Relaxed structures from a DFT study of CH2CNHCH adsorbed on Ni(111)

They can include metastable forms and reference structures, such as a clean host or a free molecule. Learned potentials proposed many of the starting structures, and made any amorphous part.

A slab (C3H4NNi64, net moment 38 μB), relaxed in rev-vdW-DF2 with the first 32 atoms held:
72
Lattice="9.8909 0 0 -4.9455 8.5658 0 0 0 22.5" pbc="T T F"
Ni 0 0 6
Ni 2.473 0 6
Ni 4.946 0 6
Ni 7.418 0 6
Ni -1.236 2.141 6
Ni 1.236 2.141 6
Ni 3.709 2.141 6
Ni 6.182 2.141 6
Ni -2.473 4.283 6
Ni 0 4.283 6
Ni 2.473 4.283 6
Ni 4.946 4.283 6
Ni -3.709 6.424 6
Ni -1.236 6.424 6
Ni 1.236 6.424 6
Ni 3.709 6.424 6
Ni 0 1.428 8.019
Ni 2.473 1.428 8.019
Ni 4.946 1.428 8.019
Ni 7.418 1.428 8.019
Ni -1.236 3.569 8.019
Ni 1.236 3.569 8.019
Ni 3.709 3.569 8.019
Ni 6.182 3.569 8.019
Ni -2.473 5.71 8.019
Ni 0 5.71 8.019
Ni 2.473 5.71 8.019
Ni 4.946 5.71 8.019
Ni -3.709 7.852 8.019
Ni -1.236 7.852 8.019
Ni 1.236 7.852 8.019
Ni 3.709 7.852 8.019
Ni 1.235 0.708 10.02
Ni 3.713 0.705 10.025
Ni 6.186 0.703 10.022
Ni 8.659 0.717 10.038
Ni -0.002 2.85 10.03
Ni 2.476 2.855 10.025
Ni 4.95 2.856 10.023
Ni 7.419 2.859 10.033
Ni -1.23 4.994 10.035
Ni 1.229 4.989 10.045
Ni 3.707 4.999 10.023
Ni -2.473 7.124 10.038
Ni -0.005 7.124 10.043
Ni 2.475 7.134 10.031
Ni 6.188 5.001 10.051
Ni 4.962 7.125 10.052
Ni 2.48 0.026 11.997
Ni 7.424 0.003 12.03
Ni 9.883 0.008 12.018
Ni 1.27 2.123 12.012
Ni 3.712 2.135 12.029
Ni 6.15 2.103 12.015
Ni 7.357 4.222 12.049
Ni 2.48 4.28 12.03
Ni 4.902 4.261 12.011
Ni 1.254 6.426 12.029
Ni 3.707 6.425 12.031
Ni 0.013 8.563 12.028
Ni 8.648 2.149 12.097
Ni 0.052 4.259 12.099
Ni -1.197 6.458 12.085
Ni 6.153 6.434 12.168
C -1.063 3.682 13.49
C -2.181 5.889 13.579
N -1.931 4.609 14.092
C -3.269 6.629 14.131
H -0.86 2.856 14.2
H -3.134 7.697 14.323
H 5.941 6.132 14.839
H -2.445 4.324 14.937

A slab (C3H4NNi64, net moment 38.2 μB), relaxed in rev-vdW-DF2 with the first 32 atoms held:
72
Lattice="9.8909 0 0 -4.9455 8.5658 0 0 0 22.5" pbc="T T F"
Ni 0 0 6
Ni 2.473 0 6
Ni 4.946 0 6
Ni 7.418 0 6
Ni -1.236 2.141 6
Ni 1.236 2.141 6
Ni 3.709 2.141 6
Ni 6.182 2.141 6
Ni -2.473 4.283 6
Ni 0 4.283 6
Ni 2.473 4.283 6
Ni 4.946 4.283 6
Ni -3.709 6.424 6
Ni -1.236 6.424 6
Ni 1.236 6.424 6
Ni 3.709 6.424 6
Ni 0 1.428 8.019
Ni 2.473 1.428 8.019
Ni 4.946 1.428 8.019
Ni 7.418 1.428 8.019
Ni -1.236 3.569 8.019
Ni 1.236 3.569 8.019
Ni 3.709 3.569 8.019
Ni 6.182 3.569 8.019
Ni -2.473 5.71 8.019
Ni 0 5.71 8.019
Ni 2.473 5.71 8.019
Ni 4.946 5.71 8.019
Ni -3.709 7.852 8.019
Ni -1.236 7.852 8.019
Ni 1.236 7.852 8.019
Ni 3.709 7.852 8.019
Ni 1.236 0.715 10.022
Ni 3.718 0.706 10.038
Ni 6.18 0.706 10.04
Ni 8.654 0.713 10.015
Ni 0.008 2.863 10.027
Ni 2.477 2.853 10.032
Ni 4.95 2.851 10.028
Ni 7.422 2.864 10.041
Ni -1.233 4.992 10.042
Ni 3.716 4.992 10.032
Ni -2.467 7.132 10.031
Ni 0.005 7.13 10.024
Ni 2.471 7.128 10.028
Ni 4.946 7.132 10.02
Ni 1.24 4.995 10.05
Ni 6.202 4.984 10.055
Ni 2.443 0.026 12.016
Ni 1.25 2.131 12.027
Ni 3.722 2.126 12.033
Ni 6.177 2.125 12.02
Ni 8.668 2.103 11.991
Ni 2.499 4.267 12.033
Ni 4.947 4.272 12.033
Ni 3.715 6.416 12.026
Ni 6.143 6.437 12.01
Ni 2.504 8.564 12.009
Ni 4.947 8.56 12.022
Ni 0.044 4.242 12.085
Ni 1.283 6.428 12.107
Ni -1.297 6.472 12.053
Ni -0.002 8.541 12.1
Ni 7.397 4.268 12.17
C 0.166 6.995 13.504
C -0.944 4.782 13.588
C -2.023 4.034 14.138
N -0.707 6.068 14.098
H 0.365 7.818 14.218
H 8.001 2.961 14.309
H 7.183 4.518 14.851
H -1.222 6.347 14.944

A slab (C3H4NNi64, net moment 38.2 μB), relaxed in rev-vdW-DF2 with the first 32 atoms held:
72
Lattice="9.8909 0 0 -4.9455 8.5658 0 0 0 22.5" pbc="T T F"
Ni 0 0 6
Ni 2.473 0 6
Ni 4.946 0 6
Ni 7.418 0 6
Ni -1.236 2.141 6
Ni 1.236 2.141 6
Ni 3.709 2.141 6
Ni 6.182 2.141 6
Ni -2.473 4.283 6
Ni 0 4.283 6
Ni 2.473 4.283 6
Ni 4.946 4.283 6
Ni -3.709 6.424 6
Ni -1.236 6.424 6
Ni 1.236 6.424 6
Ni 3.709 6.424 6
Ni 0 1.428 8.019
Ni 2.473 1.428 8.019
Ni 4.946 1.428 8.019
Ni 7.418 1.428 8.019
Ni -1.236 3.569 8.019
Ni 1.236 3.569 8.019
Ni 3.709 3.569 8.019
Ni 6.182 3.569 8.019
Ni -2.473 5.71 8.019
Ni 0 5.71 8.019
Ni 2.473 5.71 8.019
Ni 4.946 5.71 8.019
Ni -3.709 7.852 8.019
Ni -1.236 7.852 8.019
Ni 1.236 7.852 8.019
Ni 3.709 7.852 8.019
Ni 1.247 0.716 10.034
Ni 3.711 0.71 10.024
Ni 6.191 0.707 10.019
Ni 8.664 0.7 10.018
Ni 0.006 2.857 10.023
Ni 2.472 2.861 10.037
Ni 4.948 2.856 10.025
Ni 7.425 2.855 10.022
Ni -1.232 4.995 10.037
Ni 1.242 5.002 10.048
Ni 6.178 4.998 10.025
Ni -0.001 7.123 10.045
Ni 2.471 7.124 10.04
Ni 4.954 7.13 10.031
Ni 3.696 4.988 10.051
Ni -2.45 7.123 10.06
Ni 0.021 0 12.027
Ni 4.941 0.044 11.991
Ni 7.455 0.018 12.017
Ni 3.736 2.132 12.017
Ni 6.184 2.143 12.024
Ni 8.628 2.098 12.002
Ni -0.078 4.209 12.036
Ni 4.947 4.283 12.032
Ni 7.368 4.264 12.013
Ni -3.691 6.424 12.037
Ni 3.748 6.43 12.025
Ni -2.462 8.56 12.027
Ni 1.245 2.133 12.068
Ni 2.507 4.282 12.13
Ni 1.299 6.5 12.107
Ni -1.224 6.39 12.181
C 1.323 3.786 13.496
C 0.073 5.985 13.543
N 0.309 4.619 13.987
C 0.899 6.974 14.113
H 1.438 2.91 14.167
H 0.557 8.013 14.183
H -0.304 4.272 14.733
H 1.682 6.691 14.827
